## ICl3 (P-1, #2)
r2SCAN+rVV10 results
elastic stiffness constant C11: 23.4 GPa
elastic stiffness constant C12: 9.2 GPa
elastic stiffness constant C13: 9.1 GPa
elastic stiffness constant C22: 17.4 GPa
elastic stiffness constant C23: 7.3 GPa
elastic stiffness constant C33: 26.5 GPa

## NiPd2Te2 (Ibam, #72)
r2SCAN results
elastic stiffness constant C44: 26.2 GPa
elastic stiffness constant C55: 21.5 GPa
elastic stiffness constant C66: 35.5 GPa

## Y3MnAlS7 (P63, #173)
r2SCAN results
elastic stiffness constant C11: 112 GPa
elastic stiffness constant C12: 34.0 GPa
elastic stiffness constant C13: 42.9 GPa
elastic stiffness constant C33: 103 GPa
elastic stiffness constant C44: 41.8 GPa

## Ba2AlSn3 (Cm, #8)
r2SCAN results
elastic stiffness constant C44: 42.3 GPa
elastic stiffness constant C55: 26.1 GPa
elastic stiffness constant C66: 17.2 GPa
elastic stiffness constant C15: -16.8 GPa
elastic stiffness constant C25: 3.0 GPa
elastic stiffness constant C35: -3.6 GPa

## Ni6Ge2Si (P-62m, #189)
r2SCAN results
elastic stiffness constant C11: 295 GPa
elastic stiffness constant C12: 143 GPa
elastic stiffness constant C13: 178 GPa
elastic stiffness constant C33: 177 GPa
elastic stiffness constant C44: 96.2 GPa

## YScAg4 (P4/mmm, #123)
r2SCAN results
elastic stiffness constant C11: 112 GPa
elastic stiffness constant C12: 82.5 GPa
elastic stiffness constant C13: 67.9 GPa
elastic stiffness constant C33: 149 GPa
elastic stiffness constant C44: 42.0 GPa
elastic stiffness constant C66: 71.8 GPa

## KNa2NiO2 (P21/c, #14)
r2SCAN results
elastic stiffness constant C46: -11.4 GPa

## La2MgCrO6 (P-1, #2)
r2SCAN+U results
elastic stiffness constant C45: 19.9 GPa
elastic stiffness constant C46: 1.8 GPa
elastic stiffness constant C56: -0.2 GPa

## Mn5Si (C2/m, #12)
r2SCAN results
elastic stiffness constant C11: 205 GPa
elastic stiffness constant C12: 83.0 GPa
elastic stiffness constant C13: 38.6 GPa
elastic stiffness constant C22: 181 GPa
elastic stiffness constant C23: 93.8 GPa
elastic stiffness constant C33: 214 GPa

## HfFe4Ga (F-43m, #216)
r2SCAN results
elastic stiffness constant C11: 166 GPa
elastic stiffness constant C12: 80.9 GPa
elastic stiffness constant C44: 90.4 GPa

## PdPtZn (Pm, #6)
r2SCAN results
elastic stiffness constant C11: 301 GPa
elastic stiffness constant C12: 150 GPa
elastic stiffness constant C13: 130 GPa
elastic stiffness constant C22: 294 GPa
elastic stiffness constant C23: 143 GPa
elastic stiffness constant C33: 314 GPa

## double perovskite NaLa2IrO6
r2SCAN results
elastic stiffness constant C46: -1.3 GPa

## Y3MgRhPt2Zn2 (Amm2, #38)
r2SCAN results
elastic stiffness constant C11: 133 GPa
elastic stiffness constant C12: 87.3 GPa
elastic stiffness constant C13: 89.0 GPa
elastic stiffness constant C22: 142 GPa
elastic stiffness constant C23: 71.8 GPa
elastic stiffness constant C33: 142 GPa

## Cu2FeGeS4 (Pmn21)
r2SCAN results
elastic stiffness constant C44: 28.4 GPa
elastic stiffness constant C55: 26.4 GPa
elastic stiffness constant C66: 30.0 GPa

## Sr2Cu2Zn3 (C2/m, #12)
r2SCAN results
elastic stiffness constant C11: 82.5 GPa
elastic stiffness constant C12: 33.7 GPa
elastic stiffness constant C13: 23.8 GPa
elastic stiffness constant C22: 90.6 GPa
elastic stiffness constant C23: 53.7 GPa
elastic stiffness constant C33: 84.1 GPa

## Zr6MnGe2 (P-62m)
r2SCAN results
elastic stiffness constant C11: 189 GPa
elastic stiffness constant C12: 73.8 GPa
elastic stiffness constant C13: 82.8 GPa
elastic stiffness constant C33: 134 GPa
elastic stiffness constant C44: 72.3 GPa

## ScMgAgAl (F-43m, #216)
r2SCAN results
elastic stiffness constant C11: 95.7 GPa
elastic stiffness constant C12: 65.6 GPa
elastic stiffness constant C44: 65.7 GPa

## Pd4Ga3Ge (R3, #146)
r2SCAN results
elastic stiffness constant C11: 215 GPa
elastic stiffness constant C12: 97.7 GPa
elastic stiffness constant C13: 105 GPa
elastic stiffness constant C33: 225 GPa
elastic stiffness constant C44: 59.6 GPa
elastic stiffness constant C14: 2.3 GPa

## BaPd (Cmcm, #63)
r2SCAN results
elastic stiffness constant C44: 20.0 GPa
elastic stiffness constant C55: 15.7 GPa
elastic stiffness constant C66: 14.7 GPa

## K2ZrF6 (C2/c, #15)
r2SCAN results
elastic stiffness constant C46: -7.3 GPa

## Fe4Co4Ni5 (I4/m, #87)
r2SCAN results
elastic stiffness constant C16: -23.0 GPa

## Ag2Ir3O8 (C2/m, #12)
r2SCAN results
elastic stiffness constant C44: 57.3 GPa
elastic stiffness constant C55: 23.6 GPa
elastic stiffness constant C66: 6.0 GPa
elastic stiffness constant C15: 16.2 GPa
elastic stiffness constant C25: 5.4 GPa
elastic stiffness constant C35: -14.1 GPa

## Ba3ZnMo2O9 (C2, #5)
r2SCAN+U results
elastic stiffness constant C11: 242 GPa
elastic stiffness constant C12: 94.9 GPa
elastic stiffness constant C13: 82.7 GPa
elastic stiffness constant C22: 239 GPa
elastic stiffness constant C23: 80.7 GPa
elastic stiffness constant C33: 251 GPa

## LaAgGa (Imm2, #44)
r2SCAN results
elastic stiffness constant C44: 24.1 GPa
elastic stiffness constant C55: 44.5 GPa
elastic stiffness constant C66: 17.5 GPa

## AgCuF4 (C2/c)
r2SCAN results
elastic stiffness constant C46: -0.3 GPa

## marcasite-type OsP2 (Pnnm, #58)
r2SCAN results
elastic stiffness constant C44: 120 GPa
elastic stiffness constant C55: 218 GPa
elastic stiffness constant C66: 199 GPa

## C14H12BrNO (P-1, #2)
r2SCAN+rVV10 results
elastic stiffness constant C44: 3.5 GPa
elastic stiffness constant C55: 7.0 GPa
elastic stiffness constant C66: 5.1 GPa
elastic stiffness constant C14: 0.8 GPa
elastic stiffness constant C15: 0.3 GPa
elastic stiffness constant C16: 2.6 GPa

## TlEuPS4 (Pnma, #62)
r2SCAN+rVV10 results
elastic stiffness constant C11: 32.3 GPa
elastic stiffness constant C12: 15.3 GPa
elastic stiffness constant C13: 31.5 GPa
elastic stiffness constant C22: 68.9 GPa
elastic stiffness constant C23: 16.3 GPa
elastic stiffness constant C33: 48.1 GPa

## Ba4ZrN4 (P-1, #2)
r2SCAN results
elastic stiffness constant C44: 20.9 GPa
elastic stiffness constant C55: 22.9 GPa
elastic stiffness constant C66: 22.9 GPa
elastic stiffness constant C14: -6.9 GPa
elastic stiffness constant C15: 9.6 GPa
elastic stiffness constant C16: -9.0 GPa

## Li13Sn5 (P-3m1)
r2SCAN results
elastic stiffness constant C11: 77.8 GPa
elastic stiffness constant C12: 15.4 GPa
elastic stiffness constant C13: -4.2 GPa
elastic stiffness constant C33: 109 GPa
elastic stiffness constant C44: 21.2 GPa
elastic stiffness constant C14: -14.2 GPa

## Ba2SrCaSb2O (Immm, #71)
r2SCAN+rVV10 results
elastic stiffness constant C44: 21.6 GPa
elastic stiffness constant C55: 20.2 GPa
elastic stiffness constant C66: 47.8 GPa

## Ni(H2PO4)2·2H2O (P21/c)
r2SCAN+U+rVV10 results
elastic stiffness constant C44: 41.6 GPa
elastic stiffness constant C55: 28.9 GPa
elastic stiffness constant C66: 31.1 GPa
elastic stiffness constant C15: -11.9 GPa
elastic stiffness constant C25: -7.5 GPa
elastic stiffness constant C35: -21.2 GPa